Calculated properties

DFT (r2SCAN) run on B2 TcV finished: shear modulus = 137 GPa, Young's modulus = 352 GPa
DFT (r2SCAN) run on Pd8InAl2 (C2/m) finished: formation energy = -0.6 eV/atom
the study of adsorption in HSE06 (starting from r2SCAN's structures) run on W7Ti (P4/mmm, no. 123), (100) slab finished: adsorption energy of CO by HSE06 = -2.992 eV
DFT (r2SCAN) run on aluminum orthotantalate (AlTaO4) (C2/m, no. 12), Cu at an interstitial site finished: change of the cell's net moment with one Cu atom added = 1 μB
a search for surface states (r2SCAN) run on barium disilicate (BaSi2O5) (Cmce, no. 64) finished: calculated reach of empty surface states into the gap = 0.00 eV, calculated reach of filled surface states into the gap = 0.00 eV, calculated part of the gap that surface states fill = 0.00 eV
DFT (r2SCAN) run on B2 cobalt monoaluminide (Pm-3m, no. 221) finished: density = 6.29 g/cm³, energy above competing phases = -99 meV/atom, states at Fermi level = 0.18 per eV per atom [lab value: density 6.1 g/cm³]
RPBE run on Rh2CaSi2 (I4/mmm, no. 139), (001) slab finished: adsorption energy of H by RPBE = -0.40 eV, adsorption energy of CO by RPBE = -0.73 eV, adsorption energy of H less that of CO by RPBE = 0.33 eV
an optimally tuned hybrid with spin-orbit coupling run on K2Sb4S7 (C2/c) finished: calculated band gap = 2.4 eV
r2SCAN+rVV10 run on Sn2AgTe3 (P-3m1, no. 164) finished: density = 7.04 g/cm³, energy above competing phases = 10 meV/atom, cohesive energy = 3.16 eV/atom, states at Fermi level = 0.39 per eV per atom
r2SCAN+rVV10 run on Cd2ZnTe3 (Cc) finished: density = 5.76 g/cm³, energy above competing phases = 4 meV/atom, cohesive energy = 2.48 eV/atom
r2SCAN+rVV10 run on germanium (Ge), (100) slab finished: ionization potential = 4.9 eV [lab value: Ge (Fd-3m): ionisation energy 4.8 eV (photoelectric threshold)]
r2SCAN+rVV10 run on Sr3BO3As (P6_3/mmc, no. 194) finished: volume = 19 Å³/atom
r2SCAN+U run on 2H-silver iron oxide finished: formation energy = -1.2 eV/atom
DFT (r2SCAN) run on ZnSiSbP (I2_12_12_1, no. 24) finished: electronic permittivity by r2SCAN = 12.08
DFT (r2SCAN) run on IrVTa2 (Fm-3m, no. 225), (111) slab finished: surface energy = 3.1 J/m2
DFT (r2SCAN) run on PtV2C (P6_3/mmc, no. 194) finished: magnetic moment = 0.0 μB/atom
DFT (r2SCAN) run on Al8Cd8Sb8Te7Se (P1, no. 1), (13-4) slab finished: surface energy = 0.4 J/m2
r2SCAN+rVV10 run on ZrY8N6 (R-3, no. 148) finished: formation energy = -1.6 eV/atom
hybrid DFT (HSE06) run on BiMg2O2(AsO4) (Cmcm) finished: volume = 13 Å³/atom
DFT (r2SCAN) run on gamma-CuTi finished: shear modulus = 67 GPa, Young's modulus = 174 GPa [lab value: CuTi (amorphous): Young's modulus 100 GPa]
r2SCAN+rVV10 run on GaCsSe3 (P2_1/c, no. 14) finished: shear modulus = 7 GPa, Young's modulus = 19 GPa
DFT (r2SCAN) run on V4Ag3O12 (P1, no. 1) finished: shear modulus = 23 GPa, Young's modulus = 62 GPa
r2SCAN+rVV10 run on InAsTe3 (P2_1/m, no. 11), neutral Te monovacancy, Te-rich finished: formation energy = 1.1 eV
DFT (r2SCAN) run on Cu6MgS6 (R-3m) finished: energy of the cheapest swap of two unlike atoms = 0.51 eV